Calculated properties

optB88-vdW//rev-vdW-DF2 gives cyclo[CH2CH2CH2CH2CHCH] adsorbed on Mo(321) (remark: the same calculation in rev-vdW-DF2 missed its lab check on binding energies) a harmonic Gibbs free energy of adsorption at 10 Pa and 200 °C of -0.56 eV, a harmonic Gibbs free energy of adsorption at 10 Pa and 300 °C of -0.29 eV and a harmonic Gibbs free energy of adsorption at 10 Pa and 400 °C of -0.02 eV.

r2SCAN+rVV10//rev-vdW-DF2 gives BH3 on the (10-11) surface of ruthenium (remark: the same calculation in rev-vdW-DF2 missed its lab check on binding energies) a harmonic Gibbs free energy of adsorption at 10 Pa and 200 °C of -2.13 eV, a harmonic Gibbs free energy of adsorption at 10 Pa and 300 °C of -1.89 eV and a harmonic Gibbs free energy of adsorption at 10 Pa and 400 °C of -1.64 eV.

r2SCAN+rVV10//rev-vdW-DF2 gives CH3NH2* on Si-terminated t-MoSi2(112) (remark: the same calculation in rev-vdW-DF2 missed its lab check on binding energies) a harmonic Gibbs free energy of adsorption at 10 Pa and 200 °C of -0.14 eV, a harmonic Gibbs free energy of adsorption at 10 Pa and 300 °C of 0.10 eV and a harmonic Gibbs free energy of adsorption at 10 Pa and 400 °C of 0.34 eV.

r2SCAN+rVV10//rev-vdW-DF2 gives TiF4 adsorbed on Si-terminated C54-TiSi2(111) (remark: the same calculation in rev-vdW-DF2 missed its lab check on binding energies) a harmonic Gibbs free energy of adsorption at 10 Pa and 200 °C of 0.80 eV, a harmonic Gibbs free energy of adsorption at 10 Pa and 300 °C of 1.02 eV and a harmonic Gibbs free energy of adsorption at 10 Pa and 400 °C of 1.22 eV.

rev-vdW-DF2 gives CH4 adsorbed on Si-terminated TiSi(210) (axes b < c < a) (remark: this method missed its lab check on binding energies) a harmonic Gibbs free energy of adsorption at 10 Pa and 200 °C of 0.72 eV, a harmonic Gibbs free energy of adsorption at 10 Pa and 300 °C of 0.91 eV and a harmonic Gibbs free energy of adsorption at 10 Pa and 400 °C of 1.09 eV.

r2SCAN+rVV10//rev-vdW-DF2 gives C2H2 on the (211) surface of iridium (remark: the same calculation in rev-vdW-DF2 missed its lab check on binding energies) a harmonic Gibbs free energy of adsorption at 10 Pa and 200 °C of -2.52 eV, a harmonic Gibbs free energy of adsorption at 10 Pa and 300 °C of -2.25 eV and a harmonic Gibbs free energy of adsorption at 10 Pa and 400 °C of -1.99 eV.

optB88-vdW//rev-vdW-DF2 predicts that CH3NH2(ads) on Al3Ti(110) with Al termination (remark: the same calculation in rev-vdW-DF2 missed its lab check on binding energies) has a harmonic Gibbs free energy of adsorption at 10 Pa and 200 °C of 0.18 eV, a harmonic Gibbs free energy of adsorption at 10 Pa and 300 °C of 0.42 eV and a harmonic Gibbs free energy of adsorption at 10 Pa and 400 °C of 0.66 eV.

rev-vdW-DF2 predicts that CH3CN on the (111) surface of copper (remark: this method missed its lab check on binding energies) has a harmonic Gibbs free energy of adsorption at 10 Pa and 200 °C of 0.61 eV, a harmonic Gibbs free energy of adsorption at 10 Pa and 300 °C of 0.82 eV and a harmonic Gibbs free energy of adsorption at 10 Pa and 400 °C of 1.03 eV.

r2SCAN+rVV10//rev-vdW-DF2 gives Cl_ad on the Co/Si-terminated (110) facet of CoSi2 (remark: the same calculation in rev-vdW-DF2 missed its lab check on binding energies) a harmonic Gibbs free energy of adsorption at 10 Pa and 200 °C of -2.51 eV, a harmonic Gibbs free energy of adsorption at 10 Pa and 300 °C of -2.31 eV and a harmonic Gibbs free energy of adsorption at 10 Pa and 400 °C of -2.10 eV.

r2SCAN+rVV10//rev-vdW-DF2 predicts that CH3CH(CH3)NCH2 adsorbed on the Al/Ni-terminated NiAl(110) surface (remark: the same calculation in rev-vdW-DF2 missed its lab check on binding energies) has a harmonic Gibbs free energy of adsorption at 10 Pa and 200 °C of 0.00 eV, a harmonic Gibbs free energy of adsorption at 10 Pa and 300 °C of 0.28 eV and a harmonic Gibbs free energy of adsorption at 10 Pa and 400 °C of 0.56 eV.

RPBE//rev-vdW-DF2 gives HN(CH3)2 adsorbed on the Al/Sc-terminated Al3Sc(111) surface (remark: the same calculation in rev-vdW-DF2 missed its lab check on binding energies) a harmonic Gibbs free energy of adsorption at 10 Pa and 200 °C of 0.78 eV, a harmonic Gibbs free energy of adsorption at 10 Pa and 300 °C of 1.02 eV and a harmonic Gibbs free energy of adsorption at 10 Pa and 400 °C of 1.26 eV.

optB88-vdW//rev-vdW-DF2 predicts that Al(CH2CHCH2)(N(CH3)2)2 on an IrAl(110) surface with Al and Ir atoms in its terminating layer (remark: the same calculation in rev-vdW-DF2 missed its lab check on binding energies) has a harmonic Gibbs free energy of adsorption at 10 Pa and 200 °C of -1.88 eV, a harmonic Gibbs free energy of adsorption at 10 Pa and 300 °C of -1.52 eV and a harmonic Gibbs free energy of adsorption at 10 Pa and 400 °C of -1.16 eV.